Calculated properties

[DFT-HSE06] clinopyroxene CaZnGe₂O₆: calculated least direct gap = 4.65 eV